Computed values

[HSE] Sc3In3AlGaN8 in #10: computed E_gap = 2.52 eV
[MACE-MPA-0 (machine-learned potential)] GaTiO in #129 (remark: without LO-TO splitting): highest optical phonon frequency at Γ = 644 cm⁻¹
[HSE] LaAgCdSb2 in #156, under +3% shear between [11-20] and [1-100]: computed direct band gap = 0.928 eV, strain energy per atom = 2.678 meV/atom, shearing stress = 0.996 GPa
[HSE12s] Cd2Fe3Si in #166, biaxial ε∥ = +2.4%, (0001) plane: cell volume per atom = 16.6 Å³ per atom
[mBJ] Cd4S2SeTe in R3m, -0.75% uniaxial strain along [1-100]: computed E_gap = 1.12 eV
[vdW-DF3-opt2] Zn3Ge in #221 (remark: without LO-TO splitting): highest optical phonon frequency at Γ = 158 cm⁻¹
[RPA@r2SCAN] TiNi4Cu in F-43m: heat of formation = -0.22 eV atom⁻¹
[SevenNet-l3i5 (machine-learned potential)] Y3Ru2In in #123, biaxial ε∥ = -1%, (110) plane: lowest zone-center optical phonon frequency (negative if imaginary) = 45.60 cm⁻¹